DFT (r2SCAN) predicts that C1-structure CoSi2(111) with Si termination and one S adatom per simulation cell ((Co) subsurface layer 0.77 Å below the top layer as cut, in-plane cell area 147 Å²) has an average interfacial Co-S bond length (added atoms to substrate) of 2.26 angstrom and an average interfacial Si-S bond length (added atoms to substrate) of 2.31 angstrom.